First-principles data

Task: estimate the PBEsol result for hcp titanium.
Answer: ρ_calc 4.778 g/cm³, average nearest-neighbor distance 2.838 Å, unit cell dimension a 2.893 Å, lattice parameter c 4.589 Å and average of the 12 shortest interatomic distances from the Ti site 2.866 Å
Measurements on it find a density of 4.54 g/cm³ (hexagonal) and a = 2.95, c = 4.65 Å (α (hcp)).